Simulation summary

PBEsol on HSE06 geometries run on monoclinic hafnium oxide, defect pair of substitutional Ta on the Hf site and the N interstitial (Ta_Hf–N_i), charge -3, spin 1/2, about C1 symmetry finished: N↑ − N↓ summed over all Hf atoms = 0.17 electrons, N↑ − N↓ summed over all N atoms = 0.04 electrons, N↑ − N↓ summed over all O atoms = 0.25 electrons, N↑ − N↓ summed over all Ta atoms = 0.54 electrons
rev-vdW-DF2 run on α-cristobalite SiO2(101) with 4.9 single silanols per nm², band of the antisymmetric C-H stretch of CH2 bonded to C and O (3 modes per cell) at the reacting site after the step O-H* + Hf(OEt)4 → O-Hf(OEt)3* + EtOH, 1.6 nm² cell (remark: such values missed their lab check in r2SCAN+rVV10; the product may have lower forms) finished: mean harmonic wavenumber weighted by IR intensity = 2935 cm^-1
r²SCAN+rVV10 run on otherwise H-terminated Si(110), reaction AsH2* + H* → AsH* + H2(g) (elimination from an adsorbed fragment; the group's H leaves with the other site's H) at two bonded surface atoms (Ge-AsH2 and Ge-H), 1.25 nm² cell (remark: its k-points omit Γ, so the gap may be too wide; the path's product lies well above the lowest) finished: post-reaction HOMO level of the slab relative to E_vac (any gaseous by-product removed) = -5.10 eV, energy of the slab's lowest unoccupied state relative to the vacuum level after reaction and removal of any gas-phase product = -4.07 eV
r²SCAN+rVV10 run on β-Si3N4(0001) with 6.0 NH2 and 6.0 NH per nm², band of the twist of NH2 bonded to Hf and Si (mixed with the wag of NH2 bonded to Hf and Si; one mode per cell) at the reacting site after the step N-H* + HfI4 → N-HfI3* + HI, 1.5 nm² cell (remark: not checked against measurements; the product may have lower forms) finished: infrared intensity per cell for polarization perpendicular to the surface = 3.7 km/mol
r2SCAN run on hafnium nitride (HfN) in Fm-3m, substitutional Mg on the Hf site (Mg_Hf), rich limits set by the pure elements or spontaneous vacancies, ignoring other compounds (remark: not checked against measurements) finished: Mg impurity formation energy in the Hf-rich limit, referenced to bulk Mg = 0.15 eV, Mg impurity formation energy in the N-rich limit, referenced to bulk Mg = -0.74 eV
PBEsol on rescaled r²SCAN geometries run on tantalum (Ta) in Im-3m, S interstitial (S_i), under 1 bar each of H2S and H2, if no compound forms (remark: not checked against measurements) finished: log₁₀ c_eq (dissolved S atoms per host atom, T = 100 °C) = -2.2, log₁₀ c_eq (dissolved S atoms per host atom, T = 400 °C) = -2.3, log₁₀ c_eq (dissolved S atoms per host atom, T = 800 °C) = -2.3
r²SCAN+rVV10 run on cluster of 2 copper atoms on the (100) face of silicon (2×1 reconstruction), with one NH2 and one H coadsorbed on every dimer and all NH2 lined up on one side of the row, unreacted with the surface (remark: this method missed its lab check; may include a change of the surface itself; an atom lies within the surface; rests on an intact structure that is metastable against reacting with the surface; the heaped form may be barely stable, or a saddle) finished: heaped or upright minus flat-lying energy difference = 0.80 eV
DD-PBE0 on HSE06 geometries run on Si2N2O in Cmc21, Al on Si's site next to B on Si's site, charge +1, spin 3/2, about C1 symmetry, nucleus: Al with 1 O at 1.67 Å and 3 N at 1.79 to 1.90 Å, part of the defect, 1.89 Å from the atom with the most spin (remark: the isotropic part lacks core polarization) finished: ²⁷Al isotropic hyperfine coupling constant = -17.9 MHz, ²⁷Al dipolar hyperfine coupling b (A_∥ = a_iso + 2b) = 0.30 MHz
HSE06 ΔSCF on r²SCAN geometries run on amorphous In-Zn oxide (In:Zn = 2:1), defect-free, quenched sample 8 (remark: such values missed their lab check; a learned potential made the glass) finished: change in mean BE(O 1s) − mean BE(In 3d) vs. crystalline In2O3 = -0.10 eV, change in mean BE(O 1s) − mean BE(Zn 2p) vs. crystalline ZnO = -0.36 eV
r²SCAN+rVV10 run on a-InGaZnO4 terminated by OH at an areal density of 6.9 nm⁻², band of the O-H stretch of hydrogen-bonded OH bonded to two Zn (one mode per cell) at the reacting site after the step O-H* + WF6 → O-WF5* + HF, 1.2 nm² cell (remark: not checked against measurements; one small patch, and a learned potential made the glass; the product may have lower forms) finished: infrared intensity per cell for polarization perpendicular to the surface = 60 km/mol
r²SCAN+rVV10 run on hydroxylated alpha-Al2O3 (0001) carrying 15.3 × 10¹⁴ bridging OH/cm², band of the umbrella of CH3 bonded to Al (the lower in wavenumber of 2 such; one mode per cell) at the reacting site after the step O-SiMe3* + Al2Me6 → O-Al2Me5* + SiMe4 (earlier: SiMe3(NMe2) binds at O-H and loses NMe2 as HNMe2), 1.4 nm² cell (remark: such values missed their lab check in r2SCAN+rVV10; the product may have lower forms) finished: harmonic frequency ω = 1091 cm^-1, ω_harm (D in place of H) = 860 cm^-1
PBEsol on HSE06 geometries run on rutile titanium dioxide, substitutional Cr on the Ti site (Cr_Ti), charge 0, spin 1, about C2 symmetry, nucleus: Ti with 6 O at 1.92 to 2.05 Å, 3.52 Å from the atom with the most spin, mean of 4 alike (remark: not checked against measurements) finished: nuclear quadrupole coupling constant C_Q of ⁴⁷Ti = -16.5 MHz